DFT results

Compound & Symmetry & Theory & Remark & Formation energy [eV per atom] \\
\hline
MgBeSbH & P3m1 & r2SCAN & - & -0.1 \\
ordered Ga$_{0.75}$Al$_{0.25}$P$_{0.25}$Sb$_{0.75}$ & R3m, #160 & PBEsol & - & -0.1 \\
Ba2MgTeO6 & Fm-3m & PBEsol & - & -2.4 \\
Ag1 Se3 Ta1 & Cmcm, #63 & PBEsol & - & -0.5 \\
ordered Hf$_{0.5}$Zr$_{0.5}$Pd & Pmmm, #47 & PBEsol & - & -0.6 \\
Se6 Ta1 Ti1 Zr1 & P3m1, #156 & HSE06 & doubtful: it includes the strain energy of another functional's geometry & -1.2 \\
Al1 Te1 & I4/mcm, #140 & r2SCAN & - & -0.2 \\
Y4HfZrP6 & Cmmm & HSE06 & - & -1.7 \\